Computed values

ordered Na2AuSb0.5As0.5 [Amm2] was studied in optB88-vdW, where its energy of mixing from Na2AuSb and Na2AuAs in the Cmcm structure equals 5.423 meV/atom.